Computed values

## ZrSe2 [P63/mmc]
r2SCAN+D3(BJ) results
volume: 25.6 Å³ per atom

## indium aluminum nitride InAl₂N₃ [Imm2, orthorhombic], (010) in-plane biaxial strain of +0.5%
GAM results
volume: 12.4 Å³ per atom